Within r²SCAN with HSE06 band edges, Mg vacancy in La2MgNiO6 (space group R-3) (in the growth that favours it most) is found to have an E_form at the VBM (q = +2) of 2.27 eV and an E_form at the VBM (q = -2) of 4.77 eV.